First-principles data

When the recoil ejection of Ti from the surface of bare rutile TiO$_2$ (110) slab (kick along the outward normal to the Ti atom, which has 5 Ti-O bonds to the surface and lies 1.44 Å below the highest atom, 1.15 nm² cell at 0 K, one trajectory after a recoil of 27.24 eV) is calculated with r2SCAN molecular dynamics, the perpendicular kinetic energy E$_⊥$ of Ti at 47.13 fs is 5.64 eV, the perpendicular kinetic energy E$_⊥$ of Ti at 57.1 fs is 4.37 eV, the perpendicular kinetic energy E$_⊥$ of Ti at 70.62 fs is 3.51 eV and the perpendicular kinetic energy E$_⊥$ of Ti at 85.46 fs is 3.02 eV.